formula; space group; system; theory; remark; oxygen-17 hyperfine interaction tensor eigenvalue closest to zero [MHz]; intermediate-magnitude principal value of the ¹⁷O hyperfine tensor [MHz]; ¹⁷O A-tensor eigenvalue of largest magnitude [MHz]; core contribution to the ¹⁷O Fermi contact term [MHz]
hafnium zirconate; Pc, #7; Ti–C complex (TiHf–CO), polar orthorhombic phase, Hf and Zr in alternate (001) planes, charge -1, spin 1/2, on the O site with 2 Hf and 1 Zr at a mean 2.11 Å, about C1 symmetry, nucleus: O with 1 Hf at 2.07 Å, 2 Zr at 2.08 to 2.19 Å and 1 Ti at 2.42 Å, 2.79 Å from the atom with the most spin; DFT-HSE06; this charge is never the stable one; -15.8; -16.0; -29.7; 3.34